The neutral Cu_{i} defect in CuKS (No. 194) (24 atoms per supercell, pure elements as reference) was studied in vdW-DF2 (remark: doubtful: it includes the strain energy of another functional's geometry), where its formation enthalpy equals 2.90 eV.
The (10-10) surface of RuZn2Si (P63/mmc) (6.9 Å film) was studied in HSE06, where its theoretical band gap equals 0.00 eV.
Within rev-vdW-DF2, the neutral N_{i} defect in In5PdCa (No. 123) (28 atoms per supercell, pure elements as reference) (remark: doubtful: it includes the strain energy of another functional's geometry) is found to have a formation enthalpy of 0.50 eV.
ZnAgYLa (No. 216) was studied in HISS, where its density of electronic states g(E) within roughly 0.4 eV on either side of the Fermi level equals 0.675 states/eV per atom.